Computed values

HfAgCu (P4/nmm) / PET-OMat-S (machine-learned potential) / elastic constant C44: 38.89 GPa / Poisson's ratio (Hill average): 0.420
BN (F-43m), +0.5% biaxial strain in the (111) plane / PET-OMAD-S (machine-learned potential) / energy relative to the unstrained cell: 0.859 meV/atom / mean in-plane stress, positive in tension: 4.719 GPa
MgCu4Zn2Ga (P4/mmm) / optPBE-vdW / volume: 13.9 Å³ per atom
SrCu2Al (C2/m) / HSE06 hybrid DFT (remark: doubtful: the k-mesh, or the interpolation on it, may be too coarse) / density of states within about 0.4 eV of the Fermi level: 0.447 states/eV per atom
HgZn4TeS4 (P1) / HSE06 hybrid DFT / calculated band gap: 2.31 eV
ScTiMn4 (F-43m), (111) in-plane biaxial strain of -2% / PET-OMat-S (machine-learned potential) / energy relative to the unstrained cell: 6.495 meV/atom / mean in-plane stress, positive in tension: -4.175 GPa
VMoSi2Ge2 (Cm) / DFT-LDA / calculated band gap: 0.00 eV
Ba2Sr2AsBiO (Imm2) / GGA-PBEsol / longitudinal speed of sound in a polycrystal: 3.485 km/s / transverse speed of sound in a polycrystal: 1.983 km/s / elastic Debye temperature: 207.2 K